At the ωB97M-V/SMD//B3LYP-D4 with 12 explicit outer waters level, the reaction [Ru(H2O)6]³⁺ + C2H2N3⁻ ⇌ [Ru(C2H3N3)(OH)(H2O)4]²⁺ + H2O in aqueous solution (ligand, in any protonation state: 1,2,3-triazole) (remark: this method missed its lab check; the method's mean absolute error on like measurements is 1.8 log units) shows a log10 of the binding constant at 25 °C of 15.9 and a standard Gibbs energy of reaction at 25 °C of -91.0 kJ/mol.

According to optB88-vdW//r²SCAN+rVV10, the reaction O-H* + Ru(acac)2(CO)2 → O-Ru(acac)(CO)2* + Hacac (Ru(acac)2(CO)2 = bis(acetylacetonato)dicarbonylruthenium) on amorphous MoO3 with 4.1 OH per nm² (a model of molybdenum's native oxide) (1.46 nm² cell) (remark: not checked against measurements; one patch of a glass that a learned potential made) has a reaction energy (from the separated reactants to the separated products) of -0.66 eV.

According to PBEsol, a coherent epitaxial V film on Au(110) (remark: the same calculation in r2SCAN+rVV10 missed its lab check on wetting; the program warned about an electronic state) has a binding energy per atom of the first monolayer against free atoms (positive if bound) of 4.97 eV.

According to r²SCAN+rVV10, a short-circuited ZrB2(0001)/HfO2(001)/ZrB2(0001) capacitor with a polar Pca2_1 film and B-terminated electrodes (8 cation planes thick, AlB2-type ZrB2 strained to fit the film, abrupt single-domain model, polarization counted from cubic fluorite) (remark: the same calculation in HSE06 missed its lab check) has an electron barrier (interface that the polarization points away from) of 2.44 eV, an electron barrier (interface that the polarization points toward) of 3.18 eV, a hole barrier (interface that the polarization points away from) of 2.64 eV and a hole barrier (interface that the polarization points toward) of 1.90 eV.

At the HSE06 level, Al on W's site in a stack of monoclinic HfO2(010) between W(110) electrodes (in the electrode's outer plane at interface 1, at a site bonded to 2 O + 8 W, 9.4×10¹³ per cm²) (remark: one site in one model; includes another atom's leaving its site; includes a wider rearrangement of the stack; a hybrid's energy for a metal is a doubtful reference; not checked against measurements) shows a formation energy at the electrode's Fermi level (against fcc Al and bcc W) of -1.37 eV.

At the DD-RSH-CAM level, a substitutional C impurity at the Al site in CuAu-ordered AlGaAs2 (an ordered alloy) (remark: this method missed its lab check) shows a highest stable charge of 1 e and a lowest stable charge of -1 e.

According to ωB97M-V/SMD//B3LYP-D4, the intermediate in the aqueous cleavage of the Si-Ge bond of SiH-Ge at a corner of a ten-atom cage cut from silicon and capped with H, as on a (111) face, with Si elsewhere (a cluster model of SiGe) by OH⁻ (3 further explicit waters, etchant at 1 mol/L, direct path with no adduct; at this point: with the bond broken and a new group on the center) has a Si-Ge Wiberg bond order (bond to the leaving group) of 0.23, an intrinsic atomic orbital charge on the central Si of 0.62 e, an intrinsic atomic orbital charge on the leaving Ge of -0.33 e and a Si-O Wiberg bond order (new bond) of 0.62.

At the RPBE level, O at the asymmetric 35.4° grain boundary (1 -4 1)/(-11 -4 5) (Σ27) in L12 Al3Sc (lowest arrangement found, 1.88 solute atoms per nm²) (remark: not checked against measurements) shows a segregation energy from its most stable site in bulk Al3Sc (negative if bound) (mean per solute atom) of -1.28 eV.

According to LAK ΔSCF on r²SCAN geometries, an O atom (of a hydroxyl; neighbours Zn at 2.13 Å (which has 4 O), In at 2.24 Å (5 O), In at 2.31 Å (5 O); H at 0.974 Å; 0.97 Å from the defect) at interstitial H (charge -1; as a hydroxyl; nearest metals Zn at 2.6 Å, In at 2.6 Å, In at 2.7 Å, Ga at 3.0 Å and Ga at 3.1 Å) in amorphous 1:3:2 indium-gallium-zinc oxide (remark: a learned potential made the glass; metals trap two of the electrons, and in HSE06 such forms are almost never as stable as charge +1; without the cell's charged background, about 0.2 eV higher per unit of positive charge) has a core-level O 1s binding-energy shift (relative to its element's mean in the defect-free film) of 1.37 eV.

According to PBEsol ΔSCF on r²SCAN+rVV10 geometries, a surface Zr atom (bonded to 6 O, and to S of the adsorbate; 1.3 Å below the adsorbate-free surface's top heavy atom) beside reacted H2S (split into SH (on Zr) and H (on O)) on pristine (-111) facet of m-ZrO2 (coverage 0.75 per nm²) (remark: its lab check passed, but had no case like this; other products may be lower; less sure for a transition metal in a compound) has a core-level Zr 3d5/2 binding-energy shift (relative to the substrate's own line) of -0.17 eV.

At the ωB97M-V//ωB97X-D3(BJ) level, GeCl2(OAc)⁻ formation by gas-phase elimination of atomic Cl from GeCl3(OAc)⁻ (remark: not checked against measurements) shows a dissociation energy at 0 K of 1.85 eV.

According to r²SCAN+rVV10//rev-vdW-DF2, CH3CH(CH3)OH* on Co(0001) (remark: the same calculation in rev-vdW-DF2 missed its lab check) has an adsorption energy (negative if bound) of -0.85 eV and a formation energy (against CH4(g), H2O(g) and H2(g)) of 1.53 eV.

According to r²SCAN-D4/SMD//B3LYP-D4, the wet-etch reaction in which aqueous OH⁻ breaks the Si-Si bond of silicon modeled as a SiH2F-SiH3 cluster (3 further explicit waters, etchant at 1 mol/L, associative path) (remark: this method missed its lab check; no saddle was found, so a constrained structure stands in for it; in ωB97M-V/SMD it lies below a neighboring minimum, so is no barrier from that side) has a Gibbs energy of the first transition state relative to the separated reactants (Si-O forms and H transfer, 25 °C) of 30.8 kJ/mol.

According to r²SCAN+rVV10, Y(EtCp)3 adsorbed on hydroxylated α-Al2O3(0001), with 15.3 bridging OH per nm² (coverage 0.73 per nm², intact) has a shortest nonbonded distance from adsorbate C to surface H of 2.39 Å and a largest change in Y-C bond length on adsorption of 0.088 Å.

At the CCSD(T) with measured sublimation enthalpies level, the reaction IrCp(CO)2(g) + 1/2 chd(g) → Ir(s) + 1/2 C6H6(g) + CpH(g) + 2 CO(g) (chd: 1,3-cyclohexadiene) shows a reaction enthalpy at 298 K of 0.85 eV.

At the r²SCAN ΔSCF on r²SCAN+rVV10 geometries level, a Hf atom (in a molecule with no bond to the surface; bonded to 4 N) of intact adsorbed Hf(NEtMe)4 on α-cristobalite SiO2(101) with 4.9 Q³ silanols/nm² (coverage 0.61 per nm²) (remark: not checked against measurements; at best metastable, as a reacted form is lower; less sure for a transition metal in a compound) shows a core-level Hf 4f7/2 binding-energy shift (relative to Hf bonded to 4 N in gaseous Hf(NEtMe)4) of 0.23 eV, an initial-state part of the Hf 4f7/2 shift (relative to Hf bonded to 4 N in gaseous Hf(NEtMe)4) of 0.76 eV and a final-state (screening) part of the Hf 4f7/2 shift (relative to Hf bonded to 4 N in gaseous Hf(NEtMe)4) of -0.53 eV.